Computed values

When Cd$_{4}$MgHg$_{3}$S$_{4}$Se$_{4}$ in P3m1 is calculated with DFT-PBEsol, the E$_{form}$ is -0.5 eV per atom.
When iron monoselenide in P4/nmm is calculated with rev-vdW-DF2 (remark: doubtful), the E$_{form}$ is -0.3 eV per atom. Measurements on it find a formation enthalpy of -75.3 kJ/mol (298 K).
We ran DFT-PBEsol on AgCuAl$_{2}$ in P$\bar{6}$m2 and found that its E$_{form}$ is -0.1 eV per atom.
When Fe2P-type Pt2Ge in P-62m is calculated with PET-OMat-S (machine-learned potential), the E$_{form}$ is -0.3 eV per atom.
When YAl3O6 in R3 is calculated with AM05, the E$_{form}$ is -3.1 eV per atom.
When RbTlTe in Pnma is calculated with r²SCAN+D3(BJ) (remark: doubtful: it includes the strain energy of another functional's geometry), the E$_{form}$ is -0.8 eV per atom.
When In2SnPb in I-42d is calculated with rev-vdW-DF2 (remark: doubtful: it includes the strain energy of another functional's geometry), the E$_{form}$ is 0.1 eV per atom.
When InAl$_{3}$As$_{2}$Sb$_{2}$ in Pm is calculated with DFT-PBEsol, the E$_{form}$ is -0.2 eV per atom.
We ran PET-OMat-S (machine-learned potential) on Fe3Ru in Pm-3m and found that its E$_{form}$ is 0.1 eV per atom.
We ran PW91 on Ge3Si3N8 in P-6 (remark: doubtful: it includes the strain energy of another functional's geometry) and found that its E$_{form}$ is -0.6 eV per atom.
When BiSbS3 in C2/m is calculated with PET-OMAD-S (machine-learned potential) (remark: doubtful: it includes the strain energy of another functional's geometry), the E$_{form}$ is -0.3 eV per atom.
We ran DFT-r2SCAN on Cs$_{2}$FI in P4/mbm (remark: doubtful: it includes the strain energy of another functional's geometry) and found that its E$_{form}$ is -2.3 eV per atom.
We ran DFT-PBEsol on Li$_{4}$Cd$_{2}$SnGeS$_{8}$ in Pm and found that its E$_{form}$ is -0.9 eV per atom.
When rock-salt ZrN in Fm-3m is calculated with AM05 (remark: doubtful: it includes the strain energy of another functional's geometry), the E$_{form}$ is -2.1 eV per atom. When ZrN (Fm-3m) is measured, the formation enthalpy is -365.5 kJ/mol (B1).
We ran PET-OMat-S (machine-learned potential) on Fe3Co4Ni5 in Pmmm and found that its E$_{form}$ is -0.1 eV per atom.
We ran DFT-PBEsol on Sn3Si8Ge in P31m and found that its E$_{form}$ is 0.1 eV per atom.